Computed values

- Ir$_5$Mn (Cmmm), (0 1 0)-oriented surface, 5.7 Å film: PBEsol+DMFT calculated band gap 0.00 eV
- IrCo3Si2 (Pmc21): MACE-MPA-0 (machine-learned potential) volume 11.6 Å³/atom
- LaNi6Ge4 (P-6m2), Zn substituting for Ge (9-fold site), 1 in 12: PBEsol density of states within about 0.4 eV of the Fermi level 0.586 states/eV per atom
- Cr$_4$BC (Fdd2): MVS density of states within about 0.4 eV of the Fermi level 0.767 states/eV per atom
- Al$_4$PtRu (R$\bar{3}$m), Hg-for-Al substitution (HgAl) (4-fold site), 1 in 16: HSE03 density of states within about 0.4 eV of the Fermi level 0.386 states/eV per atom
- PdSr$_3$ (Cmcm), Ca-for-Sr substitution (CaSr) (14-fold site), 1 in 18: HSE06 density of states within about 0.4 eV of the Fermi level 0.603 states/eV per atom
- MnRb$_2$Br$_4$ (I4/mmm): vdW-DF-C09 calculated widest gap near the Fermi level 2.085 eV, calculated gap between filled and empty levels 2.085 eV
- RuWTi$_2$ (P4/mmm): MACE-MPA-0 (machine-learned potential) (remark: without LO-TO splitting) highest zone-center phonon frequency 278 cm-1
- ZrHf$_4$CN$_4$ (I4mm), As-for-N substitution (AsN) (site 1 of 4), 1 in 20: PBEsol substitution energy 5.05 eV
- NaFeAlH6 (P312), neutral Na vacancy, 72-atom cell: PBEsol net spin moment of the cell 1 μB, largest spin moment on one atom 0.124 μB
- CrSrBaO$_4$ (P2$_1$/m), (0 1 0)-oriented surface, 5.8 Å film: r2SCAN electron affinity 2.08 eV
- AlRh$_3$ (P4/mbm), Pb-for-Al substitution (PbAl), 1 in 8: HSE06 (remark: doubtful: it includes the strain energy of another functional's geometry) substitution energy 2.63 eV
- SrZn₂GeSi (100) (I4mm), t_film = 4.3 Å: r²SCAN+SOC (remark: doubtful: it includes the strain energy of another functional's geometry) surface energy 0.91 J/m2
- TaPt2Si3, (010) film, about 9 Å thick (on the ordered crystal's own axes), with Hf for the outermost Ta: LDA density of states within about 0.2 eV of the Fermi level 0.575 states/eV per atom
- Sc$_4$MgC$_2$S (P$\bar{6}$m2), (11$\bar{2}$0)-oriented surface, 6.7 Å film: r²SCAN+D3(BJ) density of states within about 0.2 eV of the Fermi level 0.403 states/eV per atom
- NbSrNO$_2$ (I4cm), (1 0 0)-oriented surface, 5.5 Å film: vdW-DF2 (remark: doubtful: it includes the strain energy of another functional's geometry) surface energy 1.12 J/m2
- GaIn$_2$As$_2$Sb (I$\bar{4}$m2), (1 0 0)-oriented surface, 4.3 Å film: PBEsol calculated band gap 0.60 eV
- ZrAg$_3$KSeS$_3$ (R3m): r2SCAN elastic Debye temperature 176.3 K
- Ir$_9$ZrSc$_2$ (P4/mmm), neutral Sc vacancy (VSc), 24-atom cell: r²SCAN+D3(BJ)+SOC density of states within about 0.4 eV of the Fermi level 0.841 states/eV per atom
- Al$_2$InSc$_2$N$_5$ (I4mm), Ti-for-Sc substitution (TiSc) (site 2 of 2), 1 in 10: HSE06 (remark: doubtful: the cells may differ in a second way, such as a distortion that only some of them made, so their differences needn't come from the stated change) calculated widest gap near the Fermi level 1.146 eV, calculated gap between filled and empty levels 0.000 eV
- Ag$_3$Pt$_2$Sc$_3$ (P$\bar{6}$2m), (10$\bar{1}$0)-oriented surface, 12.5 Å film: SevenNet-l3i5 (machine-learned potential) surface energy 1.34 J/m2
- CdBaO$_2$ (Pnma), (0 0 1)-oriented surface, 11.9 Å film: optB88-vdW electron affinity 3.67 eV
- AlNbO4 (C2/c): SevenNet-0 (machine-learned potential) bulk modulus 215 GPa
- AuMoV$_2$ (P4/nmm), (1 0 1)-oriented surface, 9.0 Å film: HSE03 calculated band gap 0.00 eV
- chalcopyrite AlAgS$_2$ (I$\bar{4}$2d), Pd-for-Al substitution (PdAl), 1 in 8: PBEsol (remark: doubtful) substitution energy 3.80 eV
- Ga$_5$Co (I4/mcm), Al-for-Ga substitution (AlGa) (2-fold site), 1 in 20: BEEF-vdW substitution energy -0.19 eV
- CoCeGeH (P4/nmm), (1 0 0)-oriented surface, 9.9 Å film: r2SCAN distance between the film's outermost nuclei 8.240 Å, shortest distance between two atoms 2.278 Å
- MoWS$_2$Te$_2$ (P2/m), 2D form, 1 layer: HISS (remark: doubtful) electron affinity 3.07 eV
- RbNaCd2Bi2 (P4mm): PBEsol elastic constant C44 4.52 GPa, Poisson's ratio (Hill average) 0.315, longitudinal speed of sound in a polycrystal 2.058 km/s, transverse speed of sound in a polycrystal 1.069 km/s, elastic Debye temperature 110.9 K
- Cu$_2$SrO$_3$ (Cmmm), P-for-O substitution (PO) (6-fold site), 1 in 18: PBEsol substitution energy 4.91 eV
- AlAu (P$\bar{6}$m2), In-for-Al substitution (InAl), 3.7% In: r²SCAN+D4 density of states within about 0.4 eV of the Fermi level 0.285 states/eV per atom
- Zn$_6$Pd$_5$ (C2/m), (0 1 0)-oriented surface, 12.8 Å film: HSE06 density of states within about 0.2 eV of the Fermi level 0.245 states/eV per atom